Simulation summary

8-formula-unit CaTiO₃ perovskite supercell with 2 Bi substituted for Ca and 2 Sc for Ti, single SQS, zero stress, space group P1, pseudocubic axes with a ≤ b ≤ c; r2SCAN+rVV10 (remark: this method missed its lab check; the perovskite cell's tilts and polarity may come from its cation order; the cell is polar, so this may be a frozen ferroelectric's response); soft-mode frequency along a: 107 cm-1; soft-mode frequency along b: 165 cm-1; soft-mode frequency along c: 100 cm-1; soft-mode share of the ionic permittivity along a: 0.19; soft-mode share of the ionic permittivity along b: 0.16; soft-mode share of the ionic permittivity along c: 0.29
the reaction HCN* → CN* + H* on Ir(111) precovered with 6.8 CN per nm², 1.03 nm² cell; RPBE//rev-vdW-DF2 (remark: the layer rearranges into a higher form than its reference, and a lower one may exist; the barrier may be too high, as the path starts above the reactants' lowest state; the search may have missed a lower arrangement of the layer); reverse activation barrier from the separately adsorbed products: 0.40 eV
amorphous In-Ga-Zn oxide (In:Ga:Zn = 2:1:3), O atom (bonded to 2 In, 1 Ga and 2 Zn; 3.19 Å from the defect) at an O vacancy with one H 2.6 Å away (charge -1; as H on metal; the missing O was bonded to 3 In and 1 Zn; the metals nearest to the vacant site are In at 1.8 Å, Zn at 2.3 Å, In at 2.3 Å, In at 2.6 Å and Zn at 2.8 Å); r2SCAN (remark: such values missed their lab check; a learned potential made the glass; it may ionize in a larger cell; metals trap two of the electrons, and in HSE06 such forms are almost never as stable as charge +1); quadrupole coupling C_Q of ¹⁷O: 1.34 MHz; field-gradient asymmetry η: 0.47
Si₀.₅Ge₀.₅(100)-(2×1) slab whose dimer atoms each carry one Cl, O atom (bonded to O, and to Si of the surface; O-O 1.51 Å, O-surface Si 1.66 Å) of intact adsorbed O2, surface concentration Γ = 0.82 nm⁻²; PBEsol ΔSCF on r2SCAN+rVV10 geometries (remark: one random arrangement of the alloy; at best metastable, as a reacted form is lower; a bond of the surface opens; less sure, as electrons probably drifted into a level that the hole pulls down); core-level O 1s binding energy (from the vacuum level of the adsorbate-free surface, calibrated to one measured line): 537.58 eV
AlN (aluminium nitride), nearest-neighbor S_N–Mg_Al pair, charge +1, spin 1/2, about Cs symmetry, nucleus: Mg with 4 N at 1.97 to 2.41 Å and 1 S at 2.35 Å, part of the defect, 2.12 Å from the atom with the most spin; PBEsol on HSE06 geometries (remark: the isotropic part lacks core polarization); isotropic ²⁵Mg hyperfine coupling a: 1.57 MHz; axial ²⁵Mg hyperfine coupling b (A∥ = a + 2b): -1.35 MHz
the gas-phase abstraction Nb(CH3)3Cl2 + NH2 → Nb(CH2)(CH3)2Cl2 + NH3; ωB97X-D3(BJ) (remark: a species has a lower, rearranged form); reaction entropy at 298 K and 1 bar: 11.3 J/(mol K); zero-point contribution to the reaction enthalpy: 5.9 kJ/mol
amorphous In-Ga-Zn oxide (In:Ga:Zn = 2:3:1), O atom (neighbours In at 2.09 Å (which has 5 O), In at 2.09 Å (5 O), Ga at 2.09 Å (6 O)), defect-free, quenched sample 4, 1 eV broadening, energy scale calibrated to ZnO's measured peak; LAK with a full core hole on r2SCAN geometries (remark: not checked against measurements; a learned potential made the glass); peak cross-section of the O K-edge absorption (1st of 4 peaks): 0.75 Mb; peak cross-section of the O K-edge absorption (2nd of 4 peaks): 1.01 Mb; peak cross-section of the O K-edge absorption (3rd of 4 peaks): 0.58 Mb; peak cross-section of the O K-edge absorption (4th of 4 peaks): 0.42 Mb
the reaction CH3CH2CH2CH2* → CH3CH2CH2CH* + H* on Sc/Si-terminated ScSi(010) (axes c < a < b); RPBE//rev-vdW-DF2 (remark: not checked against measurements); reaction energy (each species adsorbed separately): 1.03 eV
polar orthorhombic Hf₀.₅Zr₀.₅O₂ (Pca2₁) with N on 3.12% of anion sites, charge-compensated by vacancies on 1.56% of O sites, epitaxial constraint: polar phase (111), biaxial strain +2%, orientation of lowest energy for this phase, 1 SQS, Hf₁₆Zr₁₆O₆₁N₂; r2SCAN+rVV10 (remark: not checked against measurements); energy relative to the polar Pca21 film: 0.0 meV per formula unit
freestanding (101)-oriented Hf₀.₅Zr₀.₅O₂ thin film 8 cation layers thick, cut from the ferroelectric orthorhombic Pca2_1 phase, polarization along c, alternating Hf/Zr cation planes, 37 Å² surface cell with 3 O added per face in a peroxo configuration; one-shot HSE06 on r2SCAN+rVV10 orbitals and geometries (remark: not checked against measurements; the k-mesh can miss a band edge); ionisation energy (polarization's positive face): 6.35 eV; ionisation energy (polarization's negative face): 8.26 eV; electron affinity (polarization's positive face): 2.98 eV; electron affinity (polarization's negative face): 4.89 eV; calculated band gap (counting any surface states): 3.4 eV
GaN (gallium mononitride), nearest-neighbor V_N–Be_Ga pair, charge +2, atom: N with 1 Be at 1.69 Å and 3 Ga at 1.95 to 1.98 Å, 1.7 Å from the defect; r2SCAN; Bader charge of N (ground state): -1.79 e; change in the Bader charge of N (from the perfect crystal): -0.18 e
3C-carborundum [F4̄3m, cubic], nearest-neighbor B_Si–Al_Si pair, 3C polytype, charge -1, Cs symmetry, local vibrational mode: the highest of 2, mainly a stretch of C-B, in a phonon gap; r2SCAN; share of the mode's kinetic energy (on a C 1.73 Å from the defect's B): 0.51; share of the mode's kinetic energy (on the defect's B): 0.15; share of the mode's kinetic energy (on a C 1.68 Å from the defect's B): 0.05; share of the mode's kinetic energy (on a C 1.74 Å from the defect's B): 0.03
the reaction RhCp(CO)2* → Rh(cyclo[CCHCHCHCH])(CO)2* + H* on Rh(211) precovered with 7.9 NH per nm², 1.78 nm² cell; RPBE//rev-vdW-DF2 (remark: an adsorbate's ring lies on the surface, and has nearly left its metal; the barrier may be too low, as DFT didn't follow the whole path; DFT didn't follow the whole path; the saddle is mainly another motion than the bond's breaking); activation barrier from the adsorbed reactant: 0.61 eV
gas-phase ion-pair formation e⁻ + IrCp(CO)(NCMe) → IrCp(NCMe)⁻ + CO⁺ + e⁻, NCMe: acetonitrile; PBE0-D3(BJ)//ωB97X-D3(BJ) (remark: not checked against measurements); thermochemical threshold energy at 0 K: 15.28 eV
Si–N bond cleavage in the silicon nitride cluster model Si(NHSiH₃)(NH₂)₂-NHSiH₃ by two HF molecules in aqueous solution, associative mechanism, 3 additional explicit waters, preformed etchant complex at 1 mol/L; PBE0-D3(BJ)/SMD//B3LYP-D4 (remark: this method missed its lab check); Gibbs energy of the third intermediate relative to the separated reactants (adduct, 25 °C): -86.1 kJ/mol; Gibbs energy of the fourth transition state relative to the separated reactants (H transfer, 25 °C): -55.5 kJ/mol; Gibbs energy of the fourth intermediate relative to the separated reactants (adduct, 25 °C): -52.9 kJ/mol; Gibbs energy of the fifth transition state relative to the separated reactants (H transfer, 25 °C): -53.6 kJ/mol; Gibbs energy of the fifth intermediate relative to the separated reactants (adduct, 25 °C): -55.1 kJ/mol; Gibbs energy of the sixth transition state relative to the separated reactants (Si-N breaks, 25 °C): -39.5 kJ/mol
pristine GaAs(110), intact adsorbed Sn(NMe2)4, surface concentration Γ = 0.74 nm⁻²; r2SCAN on r2SCAN+rVV10 geometries (remark: partly dissociated, with a bond stretched by over 18%); shift of the vacuum level by the adsorbate (relative to the adsorbate-free surface): -0.98 eV
monoclinic zirconium(IV) oxide, nearest-neighbor Oᵢ–Si_Zr pair, charge +1, spin 1/2, about C1 symmetry, nucleus: Zr with 8 O at 2.04 to 2.71 Å, 2.71 Å from the atom with the most spin; DD-PBE0 on HSE06 geometries; quadrupole coupling eQVzz/h of ⁹¹Zr: -59.3 MHz; net spin on the atom (in its Voronoi cell): -0.003 electrons
gaseous Mg(OH)(OtBu), name: (tert-butoxo)(hydroxo)magnesium; G0W0@ωB97X-D3(BJ)//ωB97X-D3(BJ) (remark: not checked against measurements); binding energy of occupied level 2 (counted from the highest, with levels of like energy grouped): 11.0 eV; binding energy of occupied level 3 (counted from the highest, with levels of like energy grouped): 12.2 eV; binding energy of occupied level 4 (counted from the highest, with levels of like energy grouped): 12.9 eV; binding energy of occupied level 5 (counted from the highest, with levels of like energy grouped): 13.0 eV; binding energy of occupied level 6 (counted from the highest, with levels of like energy grouped): 13.8 eV; binding energy of occupied level 7 (counted from the highest, with levels of like energy grouped): 15.1 eV
As replacing Si at the (103)[010] STGB in C11b WSi₂, 1.00 nm² per solute atom; r2SCAN (remark: not checked against measurements); segregation energy from a substitutional site in bulk WSi2 (negative if bound) (most stable site): -0.26 eV
SiF₃ adsorbed on the Si-terminated (011) surface of MnP-type RhSi (axes b < a < c) with 15.2 Si per nm² adsorbed beforehand, periodic surface cell of 1.58 square nanometres; rev-vdW-DF2; shortest bond from adsorbate Si to surface Si: 2.34 Å; F-Si bond length within the adsorbate: 1.60 Å
CoSi (cobalt monosilicide) [P2₁3, cubic], bound N–vacancy pair, with the vacancy on the Co site,, nitrogen with 3 Si and 1 Co in its coordination shell; r2SCAN; vibrational energy ħω of N in the fixed host (lowest of three modes): 63 meV; vibrational energy ħω of N in the fixed host (middle of three modes): 70 meV; vibrational energy ħω of N in the fixed host (highest of three modes): 81 meV
O interface diffusion at the Mo(110) ∥ Ru(0001) CSL interface, 15:16 surface unit cells, twist angle 24.7°, in-plane strain in Ru of 3% and 0.9%; RPBE (remark: the same calculation in r2SCAN missed its lab check; an idealized interface); migration barrier of the interstitial O (along [-111]): 0.79 eV; migration barrier of the interstitial O (along [1-12]): 0.79 eV
the reactant complex of the gas-phase ligand exchange SiH(CH3)2(N(CH3)2) + AlH3 → SiH2(CH3)(N(CH3)2) + AlH2(CH3), singlet; ωB97X-D3(BJ); entropy at 298 K and 1 bar relative to the separated reactants: -170.5 J/(mol K); N-Al distance (additional bond between the two reactants): 2.04 Å; N-Al Mayer bond order (additional bond between the two reactants): 0.51; total Hirshfeld charge on the first reactant's atoms: 0.32 e
gaseous ZrCl3(hfac), name: trichloro(hexafluoroacetylacetonato)zirconium; binary-encounter-Bethe (BEB) theory on Hartree-Fock orbitals with an ωB97M-V threshold (remark: not checked against measurements); total electron-impact ionization cross section at 100 eV: 25.9 Å²; total electron-impact ionization cross section at 200 eV: 22.4 Å²; total electron-impact ionization cross section at 500 eV: 14.1 Å²; total electron-impact ionization cross section at 1000 eV: 8.83 Å²